Computed values

According to optB86b-vdW, a GaSe-type Ga2SSe homobilayer with S-terminated inner faces, Se-terminated outer faces and Ga pairs mid-layer, sliding from the AbbA BccB to the AbbA CaaC stacking (sites lettered from the bottom, anions in capitals) (remark: the same calculation in r2SCAN+rVV10 missed its lab check; sensitive to the choice of valence shells) has a shear soliton width (Frenkel-Kontorova model) of 4.02 nm.

At the rev-vdW-DF2 level, a bilayer of H-MoSeTe (Te-Mo-Se from the bottom) on H-MoSeTe (Se-Mo-Te from the bottom) sliding from AbA BcB to AbA CaC stacking (sites lettered from the bottom, anions in capitals) (remark: the same calculation in r2SCAN+rVV10 missed its lab check; sensitive to the choice of valence shells) shows a shear soliton width (Frenkel-Kontorova model) of 3.72 nm.

At the rev-vdW-DF2 level, In2S3 bilayer of the α-In2Se3 type, fourfold side down over fourfold side up, going from AcBbA BcCaB to AcBbA CaAbC stacking by sliding (at +2% biaxial strain, sites lettered from the bottom, anions in capitals) (remark: the same calculation in r2SCAN+rVV10 missed its lab check; a layer's own planes slip at some shifts, so it may keep its form only by symmetry) shows a shear soliton width (Frenkel-Kontorova model) of 3.13 nm.